Calculated properties

Formula	Space group	Method	Remark	Highest Γ-point phonon frequency [cm⁻¹]
TlIBr₆	R-3m	SevenNet-l3i5 (machine-learned potential)	without LO-TO splitting	147
GeH₃Cl (chlorogermane)	Cmc2₁	HSE06+D3	without LO-TO splitting	2218
SnNi₅	P-62m	PBEsol	without LO-TO splitting	282
Nb8Ru3Cu5	P4mm	PBEsol	without LO-TO splitting	248
Cs₂NaInClF₅	I4mm	PET-OMat-S+D3(BJ) (machine-learned potential)	without LO-TO splitting	432
Pd₄In₃Sb	Cmmm	PET-OMat-S (machine-learned potential)	without LO-TO splitting	174
Zr₃NbMn₄	Pmmm	MACE-MPA-0 (machine-learned potential)	without LO-TO splitting	200
WNi₃	P2₁/m	EAM (force field)	doubtful: it relaxed to a cell whose proportions differ from the given one's by over 8%; without LO-TO splitting	333
Fe₇Ir	I4/mmm	SevenNet-0 (machine-learned potential)	without LO-TO splitting	227
Ru₂CoNiAl₄	P4mm	PBEsol	without LO-TO splitting	394
Sr2SeI2	P-3m1	rev-vdW-DF2	without LO-TO splitting	163
InSc₂CSn	P4/mmm	PET-OMAD-S (machine-learned potential)	without LO-TO splitting	527
Zr3Co2In3	P-62m	PET-OMat-S (machine-learned potential)	without LO-TO splitting	209
LiAcFeH₆	P3m1	PET-OMat-S (machine-learned potential)	without LO-TO splitting	1764
Ba2Ca4TiO8	I4/mmm	rigid-ion Morse (force field)	without LO-TO splitting	668
PuOs₂Sn₂	I4/mmm	PBEsol	without LO-TO splitting	234